| Crystal | Space group | Theory | Result |
|---|---|---|---|
| TiZn$_2$Ga | #123 | r2SCAN meta-GGA | elastic shear modulus 78.0 GPa; modulus of elasticity 192 GPa; negative ratio of transverse to axial strain 0.23; crystallographic density D$_x$ 7.04 g/cm3; bulk modulus 118 GPa; A^U 0.10 |
| Ca$_2$PdPt$_3$Al$_4$ | #115 | r2SCAN meta-GGA | formation energy -1.1 eV atom⁻¹ |
| BaAg2ZnAl | Imm2 | r2SCAN meta-GGA | imaginary part of the dielectric constant due to interband transitions at 0.5 eV 47; imaginary part of the dielectric constant due to interband transitions at 0.75 eV 39; imaginary part of the dielectric constant due to interband transitions at 1 eV 36; imaginary part of the dielectric constant due to interband transitions at 1.25 eV 33; imaginary part of the dielectric constant due to interband transitions at 1.5 eV 29; imaginary part of the dielectric constant due to interband transitions at 2 eV 12 |
| Rh$_7$B$_3$ | #186 | r2SCAN meta-GGA | second-order elastic constant C$_{11}$ 386 GPa; second-order elastic constant C$_{12}$ 201 GPa; second-order elastic constant C$_{13}$ 201 GPa; second-order elastic constant C$_{33}$ 348 GPa; second-order elastic constant C$_{44}$ 47.3 GPa |
| ordered Ba$_{0.5}$Sr$_{0.5}$As$_2$ | #6 | r²SCAN+rVV10 | DOS(E$_F$) 0.065 per eV per atom |
| Sc$_2$AlSn$_2$ | #71 | r2SCAN meta-GGA | average volume of scandium atoms by Bader partitioning 13.3 Å3; average volume of aluminum atoms by Bader partitioning 18.5 Å3; average volume of tin atoms by Bader partitioning 33.8 Å3 |
| AuAsO$_4$ | #82 | r2SCAN meta-GGA | calculated minimum direct energy gap 2.58 eV; calculated band gap in the presence of spin-orbit coupling 2.34 eV |
| NaMg$_4$Os$_2$H$_{13}$ | #194 | r²SCAN shifted to the HSE06 gap | long-wavelength index of refraction 2.05; high-frequency dielectric constant ε$_∞$ 4.19; refractive index at a wavelength of 589 nm 2.09; double refraction at long wavelengths 0.042; birefringence at 589 nm 0.047; reciprocal dispersive power 32 |